First-principles data

Compound  Case  Theory  Remark  Bader net charge of the original adsorbate [e]
Sn(NMe2)4 adsorbed on clean Ti(0001)  coverage 0.84 per nm², reacted: split into SnC2H6N (on Ti), C2H5N (on Ti), 3 × H (on Ti), C2H6N (on Ti) and C2H4N (on Ti), 3 Sn-N and 3 C-H bonds opened  r²SCAN+rVV10  may include a change of the slab's magnetic state; the slab's magnetism is unchecked; the slab's magnetism is probably much exaggerated; some Bader basins are ill defined  -6.45